| Formula | Space group | Case | Method | Remark | Result | observed |
|---|---|---|---|---|---|---|
| InBSb$_2$ | P-4m2 | +2% axial strain in the [100] direction | r2SCAN meta-GGA | without LO-TO splitting | ω$_{max}$(Γ) 492 1/cm | - |
| chalcopyrite zinc silicon nitride | - | +2% equibiaxial strain in (110) | DFT (PBEsol) | - | lowest zone-centre optic mode frequency (negative when imaginary) 170.9 1/cm; relative permittivity ε$_r$ (electronic contribution, averaged over directions) 5.340; n$_∞$ (orientational average) 2.311 | ZnSiN2 (Pna21): refractive index = 2.179 (film, at 676.4 nm, in the basal plane, TE min guided mode, assumed to be n_x) |